Simulation summary

At the r2SCAN+rVV10 level, a (010) slab of La2CuScTe5 in Cmc2_1, #36 (Te-terminated, with ScTe beneath) shows a tensile surface stress averaged over directions of 1.8 N/m. According to DFT (r2SCAN), a (510) slab of Co3Ni7 in C2/m, #12 (Co3Ni7-terminated, with Co3Ni7 beneath) has a tensile surface stress averaged over directions of 2.2 N/m. At the DFT (r2SCAN) level, the (001) surface of Ba6Ga2O in P21/c (ending in half a plane of O over 2 Ba) shows a tensile surface stress averaged over directions of -0.2 N/m. According to DFT (r2SCAN), the (0001) surface of TiP-type HfP in P63/mmc (ending in half a plane of P over Hf) has a tensile surface stress averaged over directions of 1.4 N/m. According to DFT (r2SCAN), the (10-10) surface of Cr2GaN in P63/mmc (ending in Ga over 2 Cr) has a tensile surface stress averaged over directions of 2.0 N/m. According to DFT (r2SCAN), the (110) surface of Tl2Fe3S4 in Ibam (ending in Fe over 2 S, Tl and Fe) has a tensile surface stress averaged over directions of -0.4 N/m. According to DFT (r2SCAN), the (0001) surface of CsSb(PO4)2 in P-3 (ending in half a plane of Cs over O) has a tensile surface stress averaged over directions of -0.1 N/m. At the DFT (r2SCAN) level, a (101) slab of LaNi2Sn2 in I4/mmm, #139 (terminated by a half layer of La, with Ni beneath) shows a tensile surface stress averaged over directions of 1.0 N/m. At the DFT (r2SCAN) level, a (0001) slab of CaIr2P2 in P3_221, #154 (terminated by a half layer of CaIr, with P beneath) shows a tensile surface stress averaged over directions of 0.5 N/m. At the DFT (r2SCAN) level, the (100) surface of Pd5In3 in Pbam (ending in Pd over In) shows a tensile surface stress averaged over directions of 0.9 N/m. According to DFT (r2SCAN), a (101) slab of Ba2SrBN3 in P4/mmm, #123 (terminated by a half layer of Sr, with Ba beneath) (remark: The ionisation energy lies outside the usual range, so it may be wrong) has a tensile surface stress averaged over directions of -0.4 N/m. According to DFT (r2SCAN), the (101) surface of HfAu2 in I4/mmm (ending in Au over Hf) has a tensile surface stress averaged over directions of 1.7 N/m. At the DFT (r2SCAN) level, a (121) slab of ordered Mg0.5Zn1.5Ga in Immm, #71 (Zn-terminated, with Zn and 2 Ga beneath) shows a tensile surface stress averaged over directions of 1.5 N/m. According to DFT (r2SCAN), a (100) slab of BaIn2O4 in P2_1/c, #14 (O-terminated, with BaIn beneath) has a tensile surface stress averaged over directions of 0.2 N/m. According to DFT (r2SCAN), the (210) surface of rock-salt HgSe in Fm-3m (ending in half a plane of HgSe over HgSe) has a tensile surface stress averaged over directions of 0.5 N/m. At the DFT (r2SCAN) level, a (210) slab of pyrite-type GeN2 in Pa-3, #205 (terminated by a half layer of N, with a half layer of Ge, a half layer of N and N beneath) shows a tensile surface stress averaged over directions of -1.3 N/m.